First-principles data

| Compound | Symmetry | Case | Functional | Result |
|---|---|---|---|---|
| Hf<sub>3</sub>S<sub>2</sub>Se<sub>2</sub>Te<sub>2</sub> | C2 | 2D sheet, 2-layer stack | HSE12s | calculated E<sub>g</sub> 0.93 eV |
| Ca-Pt-Pd compound Ca<sub>2</sub>PtPd | Fm-3m | (110) slab, 9.7 Å thin film | GGA-PBEsol | workfunction 3.07 eV |
| Ba<sub>10</sub>As<sub>3</sub>P<sub>3</sub> | Amm2 | - | r²SCAN | ΔE<sub>f</sub> -1.19 eV/atom |
| calcium copper oxide (CaCu<sub>6</sub>O<sub>8</sub>) | Fm-3m | Fe substitutional on Cu (Fe<sub>Cu</sub>), 1 out of 24 | HSE | net spin magnetisation per cell 3 μ_B; maximum local spin moment 2.646 μ_B |
| cesium carbonate | P2<sub>1</sub>/c | neutral C-site vacancy (V<sub>C</sub>), periodic cell with 24 atoms | DFT-LDA | calculated largest energy gap near the Fermi level 1.904 eV; calculated energy gap between occupied and unoccupied states 1.904 eV |
| D022 vanadium trialuminide | I4/mmm | Sc substitutional on vanadium (Sc<sub>V</sub>), 1 out of 9 | SevenNet-0 (machine-learned potential) | ΔE<sub>sub</sub> -0.74 eV |
| RuPtNi2Al4 | P4mm | (110) surface, 6.4 Å film | HSE | calculated E<sub>g</sub> 0.00 eV |
| lithium iridium oxide (Li<sub>4</sub>IrO<sub>5</sub>) | I4/m | (001) slab, 7.8 Å thin film | MACE-MPA-0 (machine-learned potential) | surface energy 0.56 J m⁻² |
| CsSbF4 | C2 | (100) surface, 3.8 Å film | HSE | E<sub>vac</sub> − E<sub>VBM</sub> 7.59 eV |
| Mg-Y-Au-Ag compound Mg<sub>3</sub>Y<sub>3</sub>Au<sub>2</sub>Ag | P-62m | - | WC | density of electronic states g(E) within roughly 0.4 eV on either side of the Fermi level 0.787 states/eV per atom |
| Sc-Ru-Ir-Al compound Sc<sub>3</sub>Ru<sub>2</sub>IrAl<sub>3</sub> | P-62m | - | HSE | density of electronic states g(E) within roughly 0.4 eV on either side of the Fermi level 0.519 states/eV per atom |
| Rh-Pt-Ni-Al compound RhPt<sub>2</sub>Ni<sub>2</sub>Al<sub>5</sub> | P4/mmm | - | r2SCAN+rVV10 | ΔE<sub>f</sub> -0.88 eV/atom |